Calculations on the (Sn_Si–Si_i) defect complex in Si-I (charge +1, spin 1/2, about Cs symmetry, nucleus: Si with 4 Si at 2.38 to 2.39 Å, 2.77 Å from the atom with the most spin) with PBEsol on HSE06 geometries (remark: this charge is never the stable one) yield a site spin magnetisation (Voronoi-cell integration) of 0.016 electrons.

Calculations on the Fe_i defect in monoclinic HfO2 (charge +3, spin 3/2, about Ci symmetry, nucleus: Hf with 7 O at 2.03 to 2.23 Å, 3.01 Å from the atom with the most spin, mean of 2 alike) with r2SCAN on HSE06 geometries yield a site spin magnetisation (Voronoi-cell integration) of 0.001 electrons.

With r2SCAN on HSE06 geometries, we obtain for the (O_C–O_i) defect complex in 4H-SiC (P63mc, #186) (4H polytype, charge +1, spin 1/2, on the hexagonal site of C, about Cs symmetry, nucleus: Si with 4 C at 1.87 to 1.89 Å, 2.98 Å from the atom with the most spin) (remark: this charge is never the stable one) a site spin magnetisation (Voronoi-cell integration) of 0.029 electrons.

Calculations on the (C_O–P_Si) defect complex in quartz (SiO2) (P3221, #154) (charge +1, spin 1, about C1 symmetry, nucleus: P with 3 O at 1.53 Å and 1 C at 1.71 Å, part of the defect, 1.71 Å from the atom with the most spin) with r2SCAN on HSE06 geometries yield a site spin magnetisation (Voronoi-cell integration) of 0.054 electrons.

Calculations on the (O_N–O_i) defect complex in β-Si3N4 (P63/m, #176) (charge 0, spin 1/2, on the N site with 3 Si at a mean 1.73 Å, about Cs symmetry, nucleus: Si with 4 N at 1.71 to 1.77 Å, 2.92 Å from the atom with the most spin, mean of 2 alike) with HSE yield a site spin magnetisation (Voronoi-cell integration) of 0.001 electrons, a Ns↑ − Ns↓ in the atom's PAW sphere of -0.001 electrons, an integrated p spin density inside the atomic PAW sphere of -0.002 electrons and an integrated d spin density inside the atomic PAW sphere of 0.002 electrons.